Computed values

1. Ba2NiO4 (101) surface [I4/mmm, No. 139], outermost layer O, subsurface Ba: r²SCAN workfunction 4.50 eV
2. Sc2Cr4Si5 (110) surface [Ibam, No. 72], outermost layer Cr, subsurface Sc: r²SCAN workfunction 3.55 eV